r2SCAN predicts that AuGdPt [Imm2] has a largest atomic moment of 7.06 μB, a magnetisation of 1.31 T, a size of the spin polarisation at Fermi level of 17 % and a lead of parallel spins over the best other order of 7.7 meV per magnetic atom.

r2SCAN predicts that C15 Al₂Eu has a largest atomic moment of 6.86 μB, a magnetisation of 0.00 T, a size of the spin polarisation at Fermi level of 0.0 % and a lead of parallel spins over the best other order of -13 meV per magnetic atom.

r2SCAN+U gives F₃₄Fe₇Pb₇ [P1̄] (remark: the magnetic order is undecided) a largest atomic moment of 4.05 μB, a magnetisation of 0.10 T and a lead of parallel spins over the best other order of -30 meV per magnetic atom.

r2SCAN+U gives CoO₃Sn [R3̄] a largest atomic moment of 2.61 μB, a magnetisation of 0.00 T and a lead of parallel spins over the best other order of -4 meV per magnetic atom.

r2SCAN predicts that CMn₃Pt [Pm3̄m] has a largest atomic moment of 3.27 μB, a magnetisation of 0.00 T, a size of the spin polarisation at Fermi level of 0.0 % and a lead of parallel spins over the best other order of -159.9 meV per magnetic atom.

r2SCAN predicts that F₆NaRh [R3̄] (remark: the magnetic order is undecided) has a largest atomic moment of 1.01 μB, a magnetisation of 0.00 T and a lead of parallel spins over the best other order of -1 meV per magnetic atom.

r2SCAN+U gives IrNiO₆Sr₂ [P2₁/c] a largest atomic moment of 1.70 μB, a magnetisation of 0.00 T and a lead of parallel spins over the best other order of -15 meV per magnetic atom.

r2SCAN gives Al₈MgSc₄ [R3m] a largest atomic moment of 0.44 μB, a magnetisation of 0.11 T, a size of the spin polarisation at Fermi level of 10 % and a lead of parallel spins over the best other order of 29 meV per magnetic atom.